Calculated properties

Fe2MnAlO6 (P4/mmm) (at 8 GPa) was studied in DFT (PBEsol), where its net moment equals 1.1 μB per atom.
AuBiCl4 (Cmmm) was studied in DFT-LDA, where its mean electron mass equals 0.42 electron masses.
A two-dimensional crystal of MgO2Sn (using the SnCdO2 cell parameters) was studied in HSE06@PBE, where its calculated smallest direct gap equals 4.006 eV.
WC-type NNb (P-6m2) (-1% [0001] uniaxial strain) was studied in r2SCAN meta-GGA, where its density of states within about 0.2 eV of the Fermi level equals 0.091 states/eV per atom, its energy relative to the unstrained cell equals 2.655 meV/atom and its uniaxial stress, positive in tension equals -7.794 GPa.
GeO8SiZr2 (I-4) (-1.5% biaxial strain parallel to (110)) was studied in DFT (PBE), where its volume equals 10 Å³ per atom.
Within DFT (PBEsol), LuO3Sc (P3m1) (remark: without LO-TO splitting) is found to have a top optical phonon of 550 cm⁻¹.
Within PET-OMAD-S (machine-learned potential), NbMo3 (P2/m) is found to have a lowest optical phonon at the zone centre (negative if imaginary) of 174.9 cm⁻¹.
Within DFT (PBE), Ga2PAs (P3m1) is found to have a lowest optical phonon at the zone centre (negative if imaginary) of 65.54 cm⁻¹.
Within PBE+U, Ca2Eu2Ge4In3 (C2/m) is found to have an energy of formation of -0.5 eV per atom.
GeSiCSn (Pmm2) was studied in MACE-MPA-0 (machine-learned potential) (remark: doubtful: it relaxed to a cell whose proportions differ from the given one's by over 8%), where its volume equals 18 Å³ per atom.
Within DFT (PBEsol), Hf2O8SnZr (P1) (+2.4% [001] uniaxial strain) is found to have an energy relative to the unstrained cell of 4.456 meV/atom and a uniaxial stress, positive in tension of 5.316 GPa.
CInZr2 MAX phase (-3% biaxial strain parallel to (0001)) was studied in MACE-MPA-0 (machine-learned potential), where its volume equals 18 Å³ per atom.
SnSiGe2 (P3m1) was studied in PET-MAD-S 1.6 (machine-learned potential), where its volume equals 25 Å³ per atom.
Within GFN1-xTB (tight binding), N4Ti3Zr (C2/m) (+1% biaxial strain parallel to (010)) is found to have a volume of 9 Å³ per atom.
Within DFT (PBEsol), fluorite-type Ga2Pt (Fm-3m) is found to have an energy of formation of -0.6 eV per atom.
Within DFT-LDA, Fe3Mn2Ni3 (Pmm2) (remark: doubtful) is found to have a calculated band gap of 0.0 eV.
Ag2AlCu (P4/mmm) was studied in DFT (PBEsol), where its density of states within about 0.2 eV of the Fermi level equals 0.285 states/eV per atom and its mean Fermi velocity equals 11.03 10⁵ m/s.
CdHgSe2 (R3m) was studied in r2SCAN meta-GGA, where its shear modulus (Hill average) equals 14.21 GPa, its Young's modulus (Hill average) equals 38.99 GPa, its energy relative to the Pmn21 structure equals -1.13 meV/atom, its Poisson's ratio (Hill average) equals 0.372, its longitudinal speed of sound in a polycrystal equals 3.233 km/s and its transverse speed of sound in a polycrystal equals 1.460 km/s.
C5GeSi4Sn2 (Cm) (+4.5% [010]/[100] shear strain) was studied in r2SCAN meta-GGA, where its mean distance to the nearest neighbour equals 1.960 Å, its shortest distance from C to its first shell of neighbours equals 1.853 Å and its longest distance from C to its first shell of neighbours equals 2.010 Å.
Within DFT (PBEsol), KAsO2 (R-3m) is found to have an energy of formation of -1.1 eV per atom.
Within DFT (PBEsol), InGa2AlAs4 (Pm) is found to have a hole mass (harmonic mean over directions) of 0.084 m_e.
S3Se5Ti3W (Pm) (+2.25% biaxial strain parallel to (001)) was studied in PBE+D3(BJ), where its lattice constant a equals 5.958 Å, its lattice constant b equals 3.411 Å, its lattice constant c equals 11.99 Å, its density equals 5.580 g/cm³, its mean distance to the nearest neighbour equals 2.470 Å and its shortest distance from S to its first shell of neighbours equals 2.398 Å.
Within DFT (PBEsol), Pb3Si (P3m1) (remark: doubtful) is found to have a mean Fermi velocity of 4.979 10⁵ m/s.
SSe3W2 (P-6m2) (-1% [11-20] uniaxial strain) was studied in PBE+D3(BJ), where its calculated band gap equals 0.5 eV.